Calculated properties

Calculations on cubic sodium sulfide (110) grown on cubic silicon(110), fit 3 with r2SCAN+rVV10 yield a W_sep of 1.10 J m-2, a shortest interatomic distance across the interface of 2.23 angstrom and a potential step due to the interface dipole of -1.92 eV.
With r2SCAN+rVV10, we obtain for orthorhombic strontium bismuth tantalate (100) grown on tetragonal strontium disulfide (112) a W_sep of 1.26 J m-2, a shortest interatomic distance across the interface of 2.37 angstrom and a potential step due to the interface dipole of 1.41 eV.
With DFT-r2SCAN, we obtain for the Al9Ga2La3 (0 1 1) surface (No. 71) a γ_surf of 1.0 J m-2.
Calculations on hexagonal aluminum nitride (10-10) grown on tetragonal Sr4As2O(001) with r2SCAN+rVV10 yield a W_sep of 1.73 J m-2, a shortest interatomic distance across the interface of 2.46 angstrom and a potential step due to the interface dipole of 1.74 eV.
Calculations on P21/c Co2Al9(101) on Cmcm KCuO2(110) with r2SCAN+rVV10 yield a shortest interatomic distance across the interface of 1.71 angstrom and a potential step due to the interface dipole of 1.50 eV.
With DFT-r2SCAN, we obtain for PaYBa2O6 (No. 225) a crystallographic density Dx of 6.73 g/cm³, a formation energy ΔEcp relative to the most competing phases of 33 meV per atom and a cohesion energy of 6.77 eV/atom.
With r2SCAN+rVV10 with HSE06 band edges, we obtain for monoclinic magnesium tungstate (010) on a trigonal silica(01-11) substrate a valence band offset ΔEv (positive if lower in SiO2) of 0.502 eV and a conduction band offset ΔEc (positive if lower in SiO2) of -2.55 eV.
Calculations on I4/mmm Ca4Sb2O(001) on Fm-3m RbCl(100) with r2SCAN+rVV10 yield a W_sep of 0.619 J m-2, a shortest interatomic distance across the interface of 2.91 angstrom and a potential step due to the interface dipole of 1.87 eV.
Calculations on a bilayer with Mo0.5W0.5Se2 on top of PbBi2Te4 with r2SCAN+rVV10 with HSE06 band edges yield a conduction band offset ΔEc (positive if lower in PbBi2Te4) of 1.28 eV.
With r2SCAN+rVV10, we obtain for Pm-3m YMg(100) on P-6m2 WC(10-10) a W_sep of 3.62 J m-2, a shortest interatomic distance across the interface of 2.24 angstrom and a junction contact potential of -2.47 eV.
Calculations on face-centered cubic gold(111) grown on hexagonal InGaO3(0001) with r2SCAN+rVV10 (remark: this method failed a lab check: work of separation) yield a W_sep of 0.621 J m-2.
With r2SCAN+rVV10 with HSE06 band edges, we obtain for a fcc copper(111)/rhombohedral KTbS2(10-14) Schottky contact, fit 3 (remark: this method failed a lab check: a barrier's change between two metals on one substrate; 4f levels left out) an electron Schottky barrier of 0.808 eV and a hole Schottky barrier of 2.33 eV.
With r2SCAN+rVV10, we obtain for face-centered cubic aluminum(111) grown on hexagonal nickel antimonide (0001), fit 4 a shortest interatomic distance across the interface of 2.27 angstrom and a junction contact potential of -0.319 eV.
Calculations on PuBr3-type dysprosium chloride (001) on an orthorhombic magnesium dititanate (023) substrate with r2SCAN+rVV10 with HSE06 band edges (remark: 4f levels left out) yield a valence band offset ΔEv (positive if lower in MgTi2O5) of 0.717 eV and a conduction band offset ΔEc (positive if lower in MgTi2O5) of 1.05 eV.
With r2SCAN+rVV10, we obtain for rhombohedral diyttrium carbide (10-14) grown on orthorhombic yttrium orthoaluminate (001) a shortest interatomic distance across the interface of 2.17 angstrom and a potential step due to the interface dipole of -0.611 eV.
With r2SCAN+rVV10 with HSE06 band edges, we obtain for a bilayer with PbBi2Te4 on top of gallium(II) sulfide (remark: this method failed a lab check: barrier for holes) a valence band offset ΔEv (positive if lower in PbBi2Te4) of -1.26 eV.